Calculated properties

Ti3Ni4Zn in R-3m
functional: r2SCAN
bulk modulus: 171 GPa

Ir$_2$ZrSi (210) surface in Pnma
functional: r2SCAN
work function: 4.22 eV